Computed values

1. orthorhombic IrInGa2 (Cmcm): DFT-r2SCAN Ga 4s orbital occupancy per atom 1.1, EF-referenced center of mass of the occupied Ga 4s partial DOS -6.56 eV, Ga 4p orbital occupancy per atom 2.1, EF-referenced center of mass of the occupied Ga 4p partial DOS -4.01 eV